Relaxed structures from a DFT study of the reaction O-H* + Ti(NMe2)4 → O-Ti(NMe2)3* + HNMe2 (first ligand exchange) on GaN(0001), with OH on three in four of the top Ga atoms and H2O on the rest

They can include metastable forms and reference structures, such as a clean host or a free molecule. Learned potentials proposed many of the starting structures, and made any amorphous part.

A slab (C8Ga48H48N52O12Ti), relaxed in r2SCAN+rVV10 with the first 57 atoms held:
169
Lattice="11.0056 0 0 -5.5028 9.5311 0 0 0 32.5" pbc="T T F"
H 1.828 0.011 6
H -0.904 1.588 6.001
H 1.827 3.166 6.001
H 7.331 3.188 6
H 4.599 4.765 6.001
H 7.33 6.343 6
H 1.828 6.365 6.001
H -0.904 7.942 6.001
H 1.828 9.52 6.001
N 7.339 0.003 7.021
N 4.586 1.588 6.954
N 10.085 1.588 7.021
N 1.836 3.18 7.021
N 7.339 3.174 7.02
N -0.917 4.766 6.954
N 4.582 4.765 7.021
N -3.667 6.357 7.02
N 1.836 6.351 7.021
N -0.921 7.942 7.021
N 4.586 7.942 6.954
N -3.667 9.528 7.02
Ga 3.708 0.068 7.604
Ga 0.917 1.588 7.64
Ga 6.341 1.589 7.604
Ga 3.708 3.109 7.604
Ga -1.795 3.245 7.604
Ga 0.839 4.766 7.604
Ga 6.42 4.765 7.64
Ga -1.795 6.286 7.604
Ga 3.708 6.422 7.604
Ga 0.917 7.942 7.64
Ga 6.342 7.943 7.604
Ga 3.708 9.463 7.604
N 3.668 0 9.56
N 9.171 0 9.56
N 0.917 1.588 9.56
N 6.42 1.588 9.56
N -1.834 3.177 9.56
N 3.668 3.177 9.56
N 0.917 4.766 9.56
N 6.42 4.766 9.56
N -1.834 6.354 9.56
N 3.668 6.354 9.56
N -4.586 7.943 9.56
N 0.917 7.943 9.56
Ga 1.834 0 10.198
Ga 7.337 0 10.198
Ga -0.917 1.588 10.198
Ga 4.586 1.588 10.198
Ga 1.834 3.177 10.198
Ga 7.337 3.177 10.198
Ga -0.917 4.766 10.198
Ga 4.586 4.766 10.198
Ga -3.668 6.354 10.198
Ga 1.834 6.354 10.198
Ga -0.917 7.943 10.198
Ga 4.586 7.943 10.198
N -0.912 1.603 12.132
N 1.836 3.173 12.143
N 7.336 3.161 12.145
N -0.918 4.773 12.141
N 4.586 4.769 12.142
N 7.337 6.339 12.133
N 1.827 6.357 12.141
N -0.914 7.941 12.143
N 4.585 7.955 12.134
N -3.664 9.526 12.129
N 4.592 1.591 12.157
N 1.823 9.53 12.153
Ga 9.168 0.022 12.77
Ga 0.92 1.575 12.776
Ga 6.42 1.585 12.836
Ga -1.833 3.189 12.796
Ga 3.67 3.178 12.785
Ga 6.427 4.748 12.783
Ga 0.912 4.765 12.786
Ga -1.837 6.357 12.8
Ga 3.663 6.369 12.762
Ga -4.578 7.932 12.763
Ga 0.912 7.938 12.815
Ga -1.834 9.528 12.792
N 9.182 0.042 14.703
N 0.934 1.565 14.707
N -1.832 3.201 14.731
N 6.418 4.726 14.715
N 0.92 4.756 14.733
N -1.854 6.358 14.742
N 3.673 6.39 14.707
N 6.426 7.922 14.693
N -1.841 9.528 14.725
N 6.416 1.572 14.822
N 3.668 3.199 14.751
N 0.912 7.921 14.766
Ga 1.822 3.164 15.301
Ga 4.595 4.794 15.278
Ga 4.601 7.982 15.26
Ga -0.897 1.625 15.36
Ga 4.556 1.581 15.4
Ga 7.357 3.169 15.434
Ga -0.917 4.781 15.402
Ga 1.846 6.337 15.386
Ga 7.316 6.335 15.366
Ga -0.939 7.943 15.401
Ga -3.667 9.507 15.371
Ga 1.86 9.499 15.401
O 4.171 1.676 17.202
O -0.612 1.798 17.17
O 1.844 2.88 17.22
O 7.699 3.396 17.23
O -0.686 5.059 17.202
O 4.584 5.097 17.188
O 2.161 6.118 17.195
O 6.951 6.217 17.174
O -1.033 8.152 17.221
O 4.688 8.228 17.179
O 2.264 9.299 17.191
O -3.945 9.356 17.196
H 2.658 2.304 17.407
H 0.991 2.396 17.438
H 3.71 5.553 17.41
H 5.399 5.671 17.381
H 3.862 8.748 17.415
H 5.551 8.734 17.376
H 7.322 5.372 17.489
H 4.275 0.804 17.612
H 9.625 2.225 17.574
H 1.426 5.629 17.597
H -0.931 7.282 17.636
H 1.642 8.706 17.632
H -3.279 8.752 17.56
H -1.373 4.602 17.703
H 7.114 3.005 17.905
H 6.113 0.546 18.973
H 8.461 1.263 19.095
H 4.243 3.589 19.131
H -2.548 6.27 19.17
H 6.208 7.295 19.285
H 2.963 4.614 19.798
C 5.969 1.089 19.917
H 4.916 1.367 19.986
C 8.223 1.865 19.982
N 6.825 2.261 19.985
H 8.882 2.738 19.984
H 2.916 2.856 20.037
C 3.587 3.728 19.997
C -2.763 5.818 20.149
H -2.187 4.891 20.229
C 6.055 6.792 20.248
N 6.828 5.57 20.325
H 4.99 6.578 20.363
H 6.187 0.38 20.733
H 8.474 1.256 20.865
Ti 6.232 3.859 20.946
H -2.378 6.509 20.916
H 6.347 7.5 21.04
N 4.354 3.867 21.216
H 2.882 4.865 22.347
C 3.534 3.98 22.395
H 2.878 3.104 22.514
H 6.614 1.682 22.735
N 6.98 3.75 22.696
H 7.456 5.766 22.981
H 4.161 4.066 23.282
C 7.022 2.471 23.371
C 7.513 4.815 23.511
H 8.049 2.189 23.644
H -2.442 4.631 23.782
H 6.432 2.49 24.3
H 6.953 4.915 24.453

A slab (C6Ga48H41N51O12Ti), relaxed in r2SCAN+rVV10 with the first 57 atoms held:
159
Lattice="11.0056 0 0 -5.5028 9.5311 0 0 0 32.5" pbc="T T F"
H 1.828 0.011 6
H -0.904 1.588 6.001
H 1.827 3.166 6.001
H 7.331 3.188 6
H 4.599 4.765 6.001
H 7.33 6.343 6
H 1.828 6.365 6.001
H -0.904 7.942 6.001
H 1.828 9.52 6.001
N 7.339 0.003 7.021
N 4.586 1.588 6.954
N 10.085 1.588 7.021
N 1.836 3.18 7.021
N 7.339 3.174 7.02
N -0.917 4.766 6.954
N 4.582 4.765 7.021
N -3.667 6.357 7.02
N 1.836 6.351 7.021
N -0.921 7.942 7.021
N 4.586 7.942 6.954
N -3.667 9.528 7.02
Ga 3.708 0.068 7.604
Ga 0.917 1.588 7.64
Ga 6.341 1.589 7.604
Ga 3.708 3.109 7.604
Ga -1.795 3.245 7.604
Ga 0.839 4.766 7.604
Ga 6.42 4.765 7.64
Ga -1.795 6.286 7.604
Ga 3.708 6.422 7.604
Ga 0.917 7.942 7.64
Ga 6.342 7.943 7.604
Ga 3.708 9.463 7.604
N 3.668 0 9.56
N 9.171 0 9.56
N 0.917 1.588 9.56
N 6.42 1.588 9.56
N -1.834 3.177 9.56
N 3.668 3.177 9.56
N 0.917 4.766 9.56
N 6.42 4.766 9.56
N -1.834 6.354 9.56
N 3.668 6.354 9.56
N -4.586 7.943 9.56
N 0.917 7.943 9.56
Ga 1.834 0 10.198
Ga 7.337 0 10.198
Ga -0.917 1.588 10.198
Ga 4.586 1.588 10.198
Ga 1.834 3.177 10.198
Ga 7.337 3.177 10.198
Ga -0.917 4.766 10.198
Ga 4.586 4.766 10.198
Ga -3.668 6.354 10.198
Ga 1.834 6.354 10.198
Ga -0.917 7.943 10.198
Ga 4.586 7.943 10.198
N 1.829 0.002 12.138
N -0.912 1.605 12.138
N 4.586 1.582 12.144
N 1.837 3.168 12.142
N 7.327 3.181 12.139
N -0.918 4.766 12.137
N 7.34 6.347 12.135
N 1.835 6.353 12.144
N -0.908 7.949 12.14
N 4.582 7.943 12.145
N 1.834 9.525 12.136
N 4.585 4.766 12.151
Ga 9.173 0.02 12.769
Ga 0.917 1.584 12.803
Ga 6.423 1.584 12.789
Ga 3.672 3.165 12.789
Ga 9.158 3.188 12.793
Ga 0.915 4.758 12.778
Ga 6.422 4.769 12.803
Ga -1.827 6.361 12.779
Ga 3.666 6.355 12.789
Ga -4.58 7.937 12.774
Ga 0.921 7.94 12.801
Ga -1.842 9.528 12.797
N 9.186 0.038 14.702
N 6.43 1.569 14.722
N 3.68 3.158 14.74
N 9.138 3.202 14.735
N 0.92 4.75 14.714
N -1.823 6.369 14.708
N 6.419 7.928 14.706
N -1.859 9.519 14.739
N 0.919 1.585 14.751
N 6.413 4.78 14.751
N 3.671 6.363 14.767
N 0.935 7.927 14.751
Ga 4.583 4.756 15.347
Ga 4.596 7.975 15.272
Ga -0.919 1.632 15.373
Ga 4.595 1.556 15.375
Ga 1.845 3.17 15.35
Ga 7.307 3.173 15.401
Ga -0.928 4.782 15.352
Ga 1.835 6.328 15.367
Ga -3.65 6.366 15.374
Ga -0.913 7.94 15.378
Ga -3.687 9.52 15.402
Ga 1.857 9.526 15.364
O 4.776 1.368 17.195
O -0.778 1.882 17.198
O 1.869 3.154 17.227
O 7.046 3.217 17.226
O 4.395 4.618 17.224
O -0.914 4.992 17.185
O 1.872 6.004 17.236
O -3.546 6.553 17.199
O -0.721 8.097 17.207
O 4.589 8.292 17.179
O -4.009 9.346 17.22
O 2.211 9.386 17.184
H 4.654 0.421 17.41
H 0.925 5.832 17.438
H 3.725 8.778 17.381
H 5.416 8.849 17.372
H 6.606 2.387 17.473
H 1.065 2.681 17.508
H 5.259 4.274 17.529
H -3.645 8.48 17.485
H 9.353 1.924 17.607
H -0.847 4.105 17.564
H -2.982 5.848 17.55
H -1.334 7.497 17.648
H 1.482 8.936 17.632
H 3.996 2.321 18.364
H 5.305 6.334 18.529
Ti 2.758 4.618 18.554
H 2.073 1.395 19.171
N 3.693 2.739 19.269
H 0.392 2.661 19.465
H -0.277 6.167 19.495
H 5.601 3.599 19.578
H -0.832 3.925 19.644
N 1.151 4.631 19.606
C 5.026 6.346 19.575
N 3.765 5.666 19.823
H 1.376 6.722 19.815
C 2.843 1.702 19.877
C 0.179 3.614 19.943
H 4.96 7.396 19.893
C 0.654 5.935 20.029
H 3.445 0.816 20.109
H 5.437 1.931 20.149
C 4.924 2.895 20.059
H 5.837 5.886 20.161
H 2.394 2.071 20.799
H 0.149 3.449 21.031
H 4.684 3.263 21.056
H 0.435 5.943 21.106
C 3.477 5.745 21.244
H 2.621 5.13 21.512
H 3.28 6.782 21.551
H 4.344 5.407 21.829
